Computed values

Within r²SCAN-L, In1 Ir1 Mg1 Ni1 (space group F-43m, no. 216) is found to have a formation energy of -0.27 eV per atom.